{"formula": "SnCa2GeSe4", "sg": "P2/m", "xc": "r2SCAN+rVV10", "distance to the convex hull [meV atom⁻¹]": 103, "E_coh [eV per atom]": 4.09, "calculated density [g cm⁻³]": 4.77, "E_form (SOC) [eV per atom]": -1.241}
{"formula": "Gd2H2Br3Cl", "sg": "P3m1", "case": "Mössbauer hyperfine parameters of 155Gd", "xc": "r2SCAN+rVV10", "site-averaged isomer shift δIS (rel. to SmPd3 source) [mm/s]": 0.61}
{"formula": "Ac2FeN3", "sg": "Immm", "xc": "r²SCAN", "first-neighbor distance r(Fe–N) [angstrom]": 1.95, "first-neighbor distance r(Ac–N) [angstrom]": 2.65}
{"formula": "Ga6Pd4Y", "sg": "P-6m2", "xc": "r²SCAN", "remark": "metallic, and in good metals electrons carry most of the heat", "B/G ratio": 4.78, "longitudinal sound velocity [km/s]": 4.34, "transverse sound velocity [km/s]": 1.76, "Debye-averaged speed of sound [km/s]": 1.99, "Debye temperature θD [K]": 232, "minimum phonon thermal conductivity [W/(m·K)]": 0.67}
{"formula": "MnSbTe3", "sg": "Pnma", "xc": "HSE06", "calculated Eg (one spin channel) [eV]": 1.47}
{"formula": "CaFe2O10P2", "sg": "Fddd", "xc": "r2SCAN+U", "electronic density of states at the Fermi level N(EF) [per eV per atom]": 0.031}
{"formula": "NaCrPu2N4", "sg": "Cmcm", "xc": "r²SCAN", "average volume per atom [Å3/atom]": 15.3}
{"formula": "Au4Cu4Pt", "sg": "I4/mmm", "xc": "r²SCAN", "CIE L*": 83, "colour parameter a*": 1, "yellowness (b*)": 7, "CIELAB chroma C*": 7}